Within DFT (PBEsol), CoNiAl2 (space group Cmmm) (remark: without LO-TO splitting) is found to have a highest zone-center phonon of 387 cm-1.

Within DFT (PBE), rhombohedral ordered IrSi₀.₂₅Ge₀.₇₅ (space group R3) (remark: doubtful) is found to have a density of states within about 0.2 eV of the Fermi level of 0.121 states/eV per atom.

rhombohedral Mn₅NiO₈ (space group R3̄m) was studied in MACE-MPA-0 (machine-learned potential) (remark: not the ground state; without LO-TO splitting), where its highest zone-center phonon equals 507 cm-1.

rhombohedral Ta₅W₂C₇ (space group R3̄m) (+2% uniaxial strain along [1-100]) was studied in DFT (PBE), where its calculated band gap equals 0.00 eV.

Within Stillinger-Weber (force field), rhombohedral ordered CdS₀.₂Se₀.₈ (space group R3m) is found to have an elastic constant C44 of 30.59 GPa, a Poisson's ratio (Hill average) of 0.250, a longitudinal speed of sound in a polycrystal of 4.213 km/s, a transverse speed of sound in a polycrystal of 2.432 km/s and an elastic Debye temperature of 267.7 K.

RuRh (space group C2) (+0.5% biaxial strain in the (010) plane) was studied in DFT (r2SCAN), where its lattice constant a equals 8.166 Å, its lattice constant b equals 4.675 Å, its lattice constant c equals 5.096 Å, its density equals 12.33 g/cm³, its mean distance to the nearest neighbour equals 2.659 Å and its shortest distance from Ru to its first shell of neighbours equals 2.656 Å.

Within PBE+D3(BJ), ZrSnSSe3 (space group P3m1) is found to have a volume of 24.4 Å³/atom.

Within PET-OMat-S (machine-learned potential), K3Mo2O7Cl (space group P63/mmc) is found to have a bulk modulus of 25 GPa.

L10 CuNi (space group P4/mmm) (+3% uniaxial strain along [100], other dimensions held) was studied in PET-MAD-S 1.6 (machine-learned potential) (remark: without LO-TO splitting), where its highest zone-center phonon equals 273 cm-1.

Within DFT-LDA, monoclinic Ta₃VO₁₀ (space group Pm) is found to have a mean distance from the V site to its 5 nearest neighbours of 1.789 Å.

trigonal Mg₃Zn₃S₅Se (space group P3m1) was studied in DFT (r2SCAN), where its lattice constant a equals 3.935 Å, its lattice constant c equals 19.30 Å, its density equals 3.261 g/cm³, its mean distance to the nearest neighbour equals 2.388 Å, its shortest distance from S to its first shell of neighbours equals 2.332 Å and its longest distance from S to its first shell of neighbours equals 2.453 Å.

Within DFT (PBEsol), a sheet of ordered Zr₀.₅Ti₀.₅SSe (+0.5% uniaxial strain in its plane, at right angles to a shortest lattice vector) is found to have a lattice constant a of 3.543 Å, a lattice constant b of 6.197 Å, a mean distance to the nearest neighbour of 2.486 Å, a height between the outermost atoms of 3.156 Å, a shortest distance from Se to its first shell of neighbours of 2.557 Å and a longest distance from Se to its first shell of neighbours of 2.662 Å.

A-type Y₂O₃ (space group P3̄m1) was studied in DFT (PBEsol), where its shear modulus (Hill average) equals 51.33 GPa, its Young's modulus (Hill average) equals 138.3 GPa, its elastic constant C11 equals 258.9 GPa, its elastic constant C12 equals 149.5 GPa and its elastic constant C13 equals 101.3 GPa. In experiments on Y2O3 (Ia-3), the shear modulus is 65 GPa and the Young's modulus is 180 GPa (ceramic, 298 K).

Within DFT (PBE), a sheet of GeScSbTe₄ is found to have a mean in-plane Young's modulus of the sheet of 68.95 N/m.

Ga3PAsSb (space group Imm2) (on the lattice of In3PAsSb) was studied in DFT (PBEsol), where its calculated band gap equals 0.00 eV.

monoclinic Sr₃MnRhO₆ (space group C2/c) was studied in DFT (r2SCAN), where its largest spin moment on one atom equals 3.780 μB.